Calculated properties

Ni3In2Sn3 (space group R-3m)
functional: WC
energy of formation: 0.27 eV/atom

Mg2In3MnS8 (space group R-3m)
functional: MS2
energy of formation: -0.94 eV/atom